Simulation summary

compound & space group & case & method & result \\
\hline
ZrNbN2 & P3m1 & +6.75% shear strain between [11-20] and [1-100] & PET-MAD-S 1.6 (machine-learned potential) & ΔE vs. the undeformed cell 17.37 meV atom⁻¹; shear stress 7.221 GPa \\
Ta2CoO6 & C2/m & -0.8% isotropic strain within the (001) plane & CHGNet 0.3.0 (machine-learned potential) & ΔE vs. the undeformed cell 1.003 meV atom⁻¹; average in-plane stress (tensile positive) -1.638 GPa \\
In5P4Sb & R3m & -2% biaxial strain in the (11-20) plane & GFN1-xTB (tight binding) & ΔE vs. the undeformed cell 3.125 meV atom⁻¹; average in-plane stress (tensile positive) -1.228 GPa \\
SnTiPb2O6 & Pmm2 & ε = +1% along [100], all other strain components zero & MACE-MPA-0 (machine-learned potential) & ΔE vs. the undeformed cell 0.887 meV atom⁻¹; uniaxial normal stress (compression negative) 2.035 GPa \\
Zn3MgS4 & P3m1 & -1.5% isotropic strain within the (0001) plane & PET-OMat-S (machine-learned potential) & ΔE vs. the undeformed cell 4.073 meV atom⁻¹; average in-plane stress (tensile positive) -2.107 GPa \\
NbSiC2 & P3m1 & +2% biaxial strain in the (0001) plane & PET-MAD-S 1.6 (machine-learned potential) & ΔE vs. the undeformed cell 10.09 meV atom⁻¹; average in-plane stress (tensile positive) 6.578 GPa \\
CuAgO & Cmme & uniaxial [001] strain of +3.6% & DFT-PBE & ΔE vs. the undeformed cell 0.175 meV atom⁻¹ \\
GeSiAs2Cl2 & C2 & +2.25% isotropic strain within the (001) plane & PBE+D3(BJ) & ΔE vs. the undeformed cell 1.629 meV atom⁻¹; average in-plane stress (tensile positive) 0.405 GPa \\
Hf3ZrO8 & P-42m & -0.75% biaxial strain in the (001) plane & DFT-r2SCAN & ΔE vs. the undeformed cell 2.370 meV atom⁻¹; average in-plane stress (tensile positive) -4.597 GPa \\
Pt3AlAgO8 & R3m & -2% isotropic strain within the (0001) plane & DFT-PBEsol & ΔE vs. the undeformed cell 9.142 meV atom⁻¹; average in-plane stress (tensile positive) -6.024 GPa \\
Cs3NbAl2C3 & P-62m & +2.25% shear strain between [1-100] and [11-20] & DFT-PBE & ΔE vs. the undeformed cell 0.892 meV atom⁻¹; shear stress 0.627 GPa \\
CdI2-type MgBr2 & - & -1% isotropic strain within the (0001) plane & PET-MAD-S 1.6+D3(BJ) (machine-learned potential) & ΔE vs. the undeformed cell 1.123 meV atom⁻¹; average in-plane stress (tensile positive) -0.710 GPa \\
2H-WSe2 & P63/mmc & -2% biaxial strain in the (0001) plane & PBE+D3(BJ) & ΔE vs. the undeformed cell 12.54 meV atom⁻¹; average in-plane stress (tensile positive) -5.086 GPa \\
zinc-blende HfC & - & uniaxial [001] strain of -1.5% & DFT-PBEsol & ΔE vs. the undeformed cell 0.091 meV atom⁻¹; uniaxial normal stress (compression negative) -0.097 GPa \\
SnPbBa2O6 & P4/mmm & +1% (001) biaxial strain, out-of-plane dimension fixed & DFT-PBEsol & ΔE vs. the undeformed cell 2.678 meV atom⁻¹; average in-plane stress (tensile positive) 3.074 GPa \\
GaInO3 & R3c & -3% isotropic strain within the (11-20) plane & PW91 & ΔE vs. the undeformed cell 17.64 meV atom⁻¹; average in-plane stress (tensile positive) -8.457 GPa \\